At the r²SCAN+rVV10//rev-vdW-DF2 level, solid Ga(Me)3 (molecular crystal in the C2/c structure, primitive cell of 8 formula units) (remark: the same calculation in rev-vdW-DF2 missed its lab check on differences between like compounds) shows an energy of sublimation in the static-lattice approximation of 61.1 kJ/mol and an enthalpy of sublimation at 298 K of 53.4 kJ/mol.
At the ωB97M-V//ωB97X-D3(BJ) level, gaseous (CH3)2NCHCH2CH3 (remark: not checked against measurements; the ion is at best metastable) shows an adiabatic electron affinity EA_ad of -0.26 eV.
According to r²SCAN+rVV10, the reaction Si-CH3 + H2O → Si-OH + CH4 of one molecule with one Si-CH3 bond in Si22C22O33H66 supercell representing low-k OSG (SiCOH) with one terminal methyl per Si (before the molecule arrives at one representative 1.84 Å Si–C bond, attacked Si coordinated by 3 O and 1 C, leaving C by 3 H and 1 Si at 109°, 112° and 112° to that bond) (remark: the glass is a bond-switching model) has an atoms-in-molecules (AIM) charge on the Si undergoing attack of 3.15 e and a leaving C Bader charge of -0.77 e.
At the ωB97M-V/C-PCM//B3LYP-D4 level, neutral B–O bond hydrolysis in B(OH)2–OB(OH)2 (B2O3 cluster model) in water (associative mechanism, in pure water, 3 extra water molecules treated explicitly) (remark: this method missed its lab check; the change with temperature is unreliable) shows a log₁₀(k_TST/s⁻¹) per bond (pure H₂O, 80 °C) of 3.5 and a log₁₀(k_TST/s⁻¹) per bond (pure H₂O, 160 °C) of 3.8.
According to HSE06 hybrid DFT, Co in an interstitial position (Co_{i}) in 3C-SiC (remark: a lower state may be missing; a charge may not be stable; this method missed its lab check) has a q_max (stable charge states) of 2 e.
At the r²SCAN+rVV10//rev-vdW-DF2 level, SiHF3 adsorbed on Si-terminated tetragonal WSi2(112) (remark: the same calculation in rev-vdW-DF2 missed its lab check) shows an adsorption energy E_ads (negative = bound) of -0.26 eV and a reaction energy to form it from the gases HF, SiH4 and H2 of -4.42 eV.
According to CCSD(T)//ωB97X-D3(BJ), the electron-attachment-induced fragmentation of vapor-phase SiBr3I into SiBr2I⁻ and neutral Br (remark: not checked against measurements) has a reaction threshold energy from thermochemistry at 0 K of 0.50 eV.
According to CCSD(T)//ωB97X-D3(BJ), gaseous IrOCl3 (name: trichlorooxoiridium) (remark: not checked against measurements; a ground state's spin is unsure; spin-contaminated; lacks the spin-orbit correction) has a vertical detachment energy of the anion of 4.61 eV.
At the optB88-vdW//rev-vdW-DF2 level, adsorbed CH3CCH2 on Mo(110) (remark: the same calculation in rev-vdW-DF2 missed its lab check; some starts fell apart, so it may be short-lived) shows a formation energy ΔEf with respect to gaseous CH4 and H2 of 1.39 eV.
According to optB86b-vdW, an antiparallel bilayer of HfS2 sliding from AbC AcB to AbC BaC stacking (under a vertical pressure of 8 GPa, sites lettered from the bottom, anions in capitals) (remark: not checked against measurements; sensitive to the choice of valence shells) has a shear-type domain boundary energy (Frenkel-Kontorova) of 1.407 eV/nm, a tensile domain wall energy (Frenkel-Kontorova model) of 2.190 eV/nm and a tensile domain-wall width w from the Frenkel-Kontorova (FK) model of 3.46 nm.
According to r²SCAN+rVV10, a Hf atom (in Br3Hf; bonded to 3 Br, and to 2 N of the surface) of reacted HfBr4 (split into Br3Hf (on N) and Br (on Si)) on amorphous Si3N4 with 4.3 NH2 and 4.3 NH per nm² (coverage 0.86 per nm²) (remark: one small patch, and a learned potential made the glass; the surface is metastable, as it has a lower form; other products may be lower) has a min. Hf-Br bond distance of 2.48 Å, a d_max(Hf–Br) of 2.54 Å, a smallest r(Hf–N) to a substrate atom of 2.16 Å, a Hf-N bond length to surface (max) of 2.23 Å and a vertical offset Δz from the highest non-H atom of the pre-adsorption surface of 0.5 Å.
At the scalar-relativistic LDA level, the neon–nickel neutral-atom pair in isolation (lowest electronic state found, unrestricted calculation) (remark: unlike r2SCAN's) shows a twice the total spin projection (2S_z) at 1.6 Å of 0.00 and a twice the total spin projection (2S_z) at 1.8 Å of 0.00.
According to r²SCAN + transition-state theory, H_i in a-In-Ga-Zn-O (In:Ga:Zn = 2:3:1) (174-atom cell, configuration 8) (remark: a learned potential made the glass; the activation energy is too high, to judge by measurements) has a log10 of the defect diffusion coefficient in cm²/s at 300 °C, with the Fermi level at the CBM and trapping at charge -1 of -12.2 and a log10 of the defect diffusion coefficient in cm²/s at 400 °C, with the Fermi level at the CBM and trapping at charge -1 of -10.6.
At the LAK on r²SCAN geometries level, an O atom (bonded to 1 In and 2 Zn at 1.91 to 2.09 Å) in a-InGaZnO4 (low density, 4.75 g/cc) (pristine structure from quench run 2) (remark: such values missed their lab check; a learned potential made the glass) shows a ¹⁷O NMR quadrupolar coupling parameter C_Q of 4.84 MHz.
According to r²SCAN-D4//ωB97X-D3(BJ), electron ionization of gaseous Be(OH)2 with neutral loss of Be(OH) to leave OH⁺ and 2 free electrons (remark: not checked against measurements) has a reaction threshold energy from thermochemistry at 0 K of 18.64 eV.
At the HSE06 hybrid DFT level, (Be, Si)-codoped w-GaN with Be on 16.7% and Si on 16.7% of cation sites (σ = 0, monodomain, single SQS configuration, Ga32Be8Si8N48) (remark: the same calculation in r2SCAN+rVV10 missed its lab check) shows a d33 of 1.9 pm/V, a d31 of -0.8 pm/V, a d15 of -1.5 pm/V and a piezoelectric strain coefficient d33,f of a laterally clamped film, along c of 1.51 pm/V.
According to r²SCAN + dilute-defect thermodynamics, Al2Ca (Fd-3m) (0.2 at.% excess Al) (remark: this method missed its lab check on diffusion in compounds) has an effective diffusion activation energy at 300 °C, Al-site vacancy mechanism, E_f + Em of 2.66 eV, an effective diffusion activation energy at 300 °C, Ca-site vacancy mechanism, E_f + Em of 1.24 eV, an apparent diffusion activation energy at 300 °C, Al antisite–vacancy complex mechanism, formation plus migration of 1.61 eV, an apparent diffusion activation energy at 300 °C, Ca antisite–vacancy complex mechanism, formation plus migration of 5.96 eV, an effective Ea of diffusion by the divacancy mechanism at 300 °C, sum of formation and migration energies of 2.94 eV and an effective activation energy for diffusion via the Al interstitial at 300 °C (formation + migration) of 2.74 eV.
According to B2GP-PLYP-D3(BJ)//ωB97X-D3(BJ), the gas-phase ion-pair dissociation e⁻ + WF4Cl → WF4⁺ + Cl⁻ + e⁻ (remark: not checked against measurements) has a reaction threshold energy from thermochemistry at 0 K of 8.71 eV.
According to scalar-relativistic r²SCAN, an isolated pair of neutral Be and Se atoms (lowest electronic state found, the interaction energy over the bare nuclei's repulsion) (remark: not checked against measurements) has a screening function χ at an internuclear separation of 0.1 Å of 0.485, a screening function χ at an internuclear separation of 0.125 Å of 0.420, a screening function χ at an internuclear separation of 0.15 Å of 0.365, a screening function χ at an internuclear separation of 0.2 Å of 0.277, a screening function χ at an internuclear separation of 0.25 Å of 0.216 and a screening function χ at an internuclear separation of 0.3 Å of 0.175.
At the RPBE level, Ti in the core of a Σ7 (0001) twist GB in hexagonal close-packed Ru (solute coverage 0.75 atoms/nm²) (remark: the same calculation in r2SCAN missed its lab check) shows a strongest-binding-site segregation energy, relative to the most stable site in bulk Ru (negative if bound) of -0.34 eV.
At the r²SCAN+rVV10//rev-vdW-DF2 level, the reaction SiHF* → SiH* + F* on Ni-terminated δ-Ni2Si(100) (axes b < a < c) (remark: not checked against measurements) shows a ΔE of reaction with adsorbates at infinite separation of 0.70 eV.
According to LAK on r²SCAN geometries, ZnO (P63mc) at a doping level of 2.6×10²¹ cm⁻³ (6.25% substitution of Zn by In) (periodic dopants in charge state q = 0, undoped lattice parameters from r2SCAN, w/o SOC) (remark: the same calculation in HSE06 missed its lab check) has an electron optical mass of 0.601 mₑ and a bare free-carrier plasmon energy of 2.46 eV.
At the rev-vdW-DF2//r²SCAN+rVV10 level, the reaction Mo(cht)(CO)3 → C10H7MoO3* + H* (by C-H scission; Mo(cht)(CO)3 = tricarbonyl(cycloheptatriene)molybdenum) at a full inhibitor layer of (dimethylamino)trimethylsilane (bound by SiMe3(NMe2) → SiC5H14N* + ½ H2; 2.0 per nm²), less one molecule per cell, on W (110), bare (slab cell with a surface area of 1.48 nm²) (remark: not checked against measurements; an unconfirmed saddle; other bonds change too) shows an apparent barrier (transition state vs. separated reactants) of -4.53 eV, an activation energy from the adsorbed state of 0.71 eV and an inhibitor-induced shift in transition-state energy (inhibited minus uninhibited surface, each at its best site) of 0.72 eV.
At the DFT-LDA level, SrTiO3 perovskite ((111) film clamped to the lattice of LaNiO3, space group C2/m, pseudocubic axes a ≤ b ≤ c) (remark: the same calculation in r2SCAN+rVV10 missed its lab check; r2SCAN+rVV10 missed a lab check of how strain shifts anatase's soft mode; omits the quantum motion that keeps real SrTiO3 non-polar) shows a soft-mode frequency ωs in the a direction of 115 1/cm, a soft TO mode frequency for E ∥ b of 115 1/cm, a soft-mode frequency along the c axis of 115 1/cm, a Δε_soft/ε_ion along a of 0.58, a fraction of the b-axis ionic permittivity due to the soft mode of 0.31 and a soft-mode fraction of the ionic dielectric tensor component ε_ion,cc of 0.31.
At the rev-vdW-DF2//r²SCAN+rVV10 level, the etch step (*O)2SiF2 + HCl(g) + H2O(g) → (*O)SiClF2 + *OH + H2O(g) (HCl breaking the Si-O back bond, with H2O as the proton's relay; once the site has reacted with 1 HF) on hydroxylated α-cristobalite SiO2(101) with 4.9 single silanols per nm² (A = 1.63 nm² per surface cell) (remark: r2SCAN+rVV10 missed its lab check on barriers; a higher saddle may lie on the way; the saddle covers only a later part of the step; the saddle covers only part of the step) shows a forward activation energy, relative to the initial state (IS) of 1.02 eV, an energy of the transition state relative to the isolated reactants of 0.07 eV and an ETS − E_products(ads) of 0.34 eV.
According to a mean-field microkinetic model on rev-vdW-DF2 (worse than guessing on published processes), the Pt(CH2CHCH2)2–purge–SiH3Cl–purge sequence for thermal ALD of PtSi on the Si-terminated PtSi(011) substrate (lattice constants b < a < c) (doses: 10 Pa for 2 s then 100 Pa for 10 s, with 5 s purges) (remark: this model missed its lab check; growth from the precursor alone may be false; the model has no sink for the precursor's carbon, so any that stays limits growth; some by-products' volatility is assumed; saturation is unsure, as dense layers rebuild the surface; no growth of PtSi, with solid C favoured; that may be false, as this functional puts deposition too far uphill; not yet steady) has a net number of Pt atoms deposited per unit area per cycle at 200 °C of 0.037 atoms/nm² and a net number of Si atoms deposited per unit area per cycle at 200 °C of 0.024 atoms/nm².
According to r²SCAN+rVV10//rev-vdW-DF2, the elementary step CH3C(O)O* + O* → CH2C(O)O* + OH* on Rh(111) (remark: the same calculation in rev-vdW-DF2 missed its lab check; the slab's lower magnetic state isn't used) has a reaction barrier referenced to the separately adsorbed reactants of 1.81 eV.
According to r²SCAN molecular dynamics, one impact of a neutral 50 eV Ar atom on bare m-HfO2(-111) surface (0° off-normal, 0 K slab, initial line of flight 0.83 Å from O (z = 1.0 Å) and 1.46 Å from Hf (z = 1.5 Å), depth z positive into the slab from the outermost host atom) (remark: one trajectory, not a mean) has a projectile kinetic energy Ek at time 26.5 fs of 11.99 eV, a projectile kinetic energy Ek at time 31.8 fs of 12.63 eV, a projectile kinetic energy Ek at time 93.7 fs of 1.41 eV, a projectile kinetic energy Ek at time 214.4 fs of 1.08 eV, a projectile kinetic energy Ek at time 279.7 fs of 3.21 eV and a projectile kinetic energy Ek at time 339.9 fs of 3.88 eV.
According to ωB97M-V//ωB97X-D3(BJ), CF3CHO⁺ → H⁺ + CF3CO in the gas phase (parent molecule: trifluoroacetaldehyde) (remark: not checked against measurements) has an energy of dissociation at 0 K of 6.33 eV.
At the r²SCAN-D4//PBE0-D3(BJ) level, the gas-phase reaction Ge(OtBu)4 + NH3 → Ge(NH2)(OtBu)3 + tBuOH (remark: not checked against measurements) shows a reaction enthalpy at 298 K of 35.0 kJ/mol.
According to transition-state theory on PBE0-D3(BJ) with Lindemann falloff, the gas-phase reaction AlH2(Me-amd) → AlH2(CH3) + CH3NCNCH3 (Me-amd: N,N'-dimethylacetamidinate) (remark: the same calculation in ωB97M-V missed its lab check on main-group rates; the saddle lies below the separated products; a bond opens before this saddle, over an unknown barrier) has a log k upper limit (base 10, k in s⁻¹) at 300 °C and 100 Pa N2 of -9.3.
According to TASK, a C dangling bond (backed by three Si) with B in place of the C near the interface of SiO2 on the polar faces of 4H-SiC (0.9 Å into the 4H-SiC from interface 2, the C face, (000-1), of 4H-SiC against SiO2) (remark: one site in one model; shallow levels aren't counted) has a favoured charge state with the Fermi energy at the 4H-SiC VBM of 0.00 e and a defect charge state with the Fermi level at the conduction band edge of 4H-SiC of -1 e.